With DFT (r2SCAN), we obtain for As4Te3 (R-3m) (-1.6% biaxial strain in the (0001) plane) (remark: doubtful) a density of states N(E) averaged over approximately EF ± 0.2 eV of 0.118 states/eV per atom.
Calculations on Pt7Ni3 (C2/m) (no spin) with DFT (PBEsol) yield a density of states N(E) averaged over approximately EF ± 0.4 eV of 1.723 states/eV per atom and an E − E(FM start) of 21.73 meV per Ni atom.
Calculations on Mn4Ni (I4/m) with DFT (PBEsol) yield a formation energy of 0.00 eV atom⁻¹.
Calculations on Cu3PO4 (cuprous phosphate) (P-43m) with DFT (r2SCAN) yield a unit cell dimension a of 4.471 Å, a density of 5.306 g cm⁻³ and a mean nearest-neighbour distance of 1.752 Å.
With DFT (r2SCAN), we obtain for CrMn3Ni2 (Amm2) (remark: doubtful: two programs disagree under PBEsol) a k at 589 nm of 5.604 and a k at 193 nm of 2.220.
With DFT (r2SCAN), we obtain for Nb5Pb (Cmmm) (+1.2% shear strain between [001] and [100]) a mean nearest-neighbour distance of 2.839 Å, a minimum distance from Pb to its nearest neighbors of 2.903 Å and a longest Pb–neighbour distance in the first coordination sphere of 3.497 Å.
Calculations on Pd2C (I4/mcm) (on the lattice of Pd2B) with DFT (PBEsol) yield a mean nearest-neighbour distance of 2.309 Å and a mean bond length between the C site and its 10 nearest neighbours of 2.330 Å.
With r²SCAN+D3(BJ), we obtain for CCl3F (Pnma) (at 6 GPa) (remark: doubtful) a me* of 2.92 m_e.